First-principles data

PET-OMat-S (machine-learned potential) gives Zn3SiGe2C3S3 (space group P31m) (P31m order with 33% unlike pairs) an energy relative to the P31m order with 67% unlike pairs of 5.934 meV/atom.
SCAN gives In3AlGa2P3Sb3 (space group P31c) (remark: doubtful: it includes the strain energy of another functional's geometry) an energy relative to the P31m order with 67% unlike pairs of 0.122 meV/atom.